First-principles data

Within r²SCAN+rVV10//rev-vdW-DF2, the surface reaction Ru(cyclo[C(CHCH3)CHCHCHCHCH])(CH2CHCHCH2)_ads → Ru(CH2CHCHCH2)_ads + cyclo[C(CHCH3)CHCHCHCHCH]_ads on Ru(10-11) (remark: this method puts whole depositions too far uphill; a bond is so stretched that an adsorbate may be little more than its pieces) is found to have a surface reaction energy ΔE, each adsorbate in its own cell of -0.37 eV.
Within optB88-vdW//rev-vdW-DF2, the surface reaction MoF5* + B* ⟶ MoF4* + BF* on the Mo(110) slab (remark: this method puts whole depositions too far uphill) is found to have a surface reaction energy ΔE, each adsorbate in its own cell of -0.99 eV.
Within rev-vdW-DF2//r²SCAN+rVV10, the reaction O-H* + TaCl5 → O-TaCl4* + HCl on amorphous SiO2 with 4.1×10¹⁴ OH/cm² (1.45 nm² periodic slab model) (remark: not checked against measurements; one patch of a glass that a learned potential made; the slab has a lower form) is found to have a reaction energy to the adsorbed products, relative to the separated reactants of -0.92 eV, a reaction energy including product desorption, relative to the separated reactants of -0.73 eV and an E_des of the gaseous product of 0.19 eV.
the reaction Ti(NH3)Cl2* → Ti(NH3)Cl* + Cl* on N/Ti-terminated TiN(100) was studied in r²SCAN+rVV10//rev-vdW-DF2 (remark: this method puts whole depositions too far uphill), where its surface reaction energy ΔE, each adsorbate in its own cell equals 1.11 eV.